Within transition-state theory on HSE06-D3(BJ)//r2SCAN+rVV10, the reaction O-Ta(OEt)4* + H2O → O-Ta(OH)(OEt)3* + EtOH (co-reactant's ligand exchange; following O-H* + Ta(OEt)5 → O-Ta(OEt)4* + EtOH; the grafted Ta is bonded to one O and one OH of the surface) on α-cristobalite SiO2(101) surface with 4.9 single silanol groups/nm² (1.63 nm² cell) (remark: r2SCAN+rVV10 missed its lab check on barriers; the products lie above the transition state) is found to have a log10 k for the surface reaction of the adsorbed reactant (k in s⁻¹, 100 °C) of 9.8, a log10 k for the surface reaction of the adsorbed reactant (k in s⁻¹, 200 °C) of 10.3, a log10 k for the surface reaction of the adsorbed reactant (k in s⁻¹, 300 °C) of 10.6 and a log10 k for the surface reaction of the adsorbed reactant (k in s⁻¹, 400 °C) of 10.9.